{"formula": "La6Al2CO", "sg": "Fm-3m", "xc": "PET-OMAD-S (machine-learned potential)", "remark": "doubtful: the cell and its end members may not have kept one structure", "alloy formation enthalpy from the Pm-3m parent compounds La3AlC and La3AlO [meV/atom]": -47.26}